DFT results

| Compound | Case | Method | Remark | Result |
|---|---|---|---|---|
| reaction Ru(EtCp)2* → Ru(cyclo[C(CHCH3)CHCHCHCH])(EtCp)* + H* on Ru(0001) precovered with 7.5 CO per nm² | slab area 1.59 × 10⁻¹⁴ cm² per cell | r2SCAN+rVV10//rev-vdW-DF2 | the same calculation in rev-vdW-DF2 missed its lab check on clean surfaces' barriers; any barrier to entering the layer is left out | Ea,app (from the gas-phase reactant) -1.77 eV |
| the reaction Rh(acac)(cod)* → Rh(cyclo[CH2CH2CHCHCH2CHCHCH])(acac)* + H* on Rh(211) precovered with 1.1 acac per nm² | 1.78 nm² cell, acac: acetylacetonate, cod: 1,5-cyclooctadiene | RPBE//rev-vdW-DF2 | - | Ea,app (from the gas-phase reactant) 0.97 eV |
| Zn(C2H5)2(a) → Zn(C2H5)(a) + C2H5(a) on chlorine-precovered iridium (111) at 6.8 Cl nm⁻² | slab area 1.03 × 10⁻¹⁴ cm² per cell | optB88-vdW//rev-vdW-DF2 | the same calculation in rev-vdW-DF2 missed its lab check on clean surfaces' barriers; the saddle is mainly another motion than the bond's breaking | Ea,app (from the gas-phase reactant) -1.37 eV; ΔEa,app (covered − clean), with gas-phase reference states 0.43 eV |
| reaction Mo(CH2CHCH2)Cp(CO)2* → Mo(CH2CHCH2)(CO)2* + (Cp)* on Mo(110) precovered with 1.1 (Cp) per nm² | slab area 1.75 × 10⁻¹⁴ cm² per cell | rev-vdW-DF2 | this method missed its lab check on clean surfaces' barriers; the saddle has no imaginary mode on a rigid slab; a lower path may have been missed; DFT didn't follow the whole path | Ea,app (from the gas-phase reactant) -3.17 eV |